We ran DFT (PBEsol) on CoNi2Mn (P2/m) and found that its mean distance from the Mn site to its 12 nearest neighbours is 2.471 Å.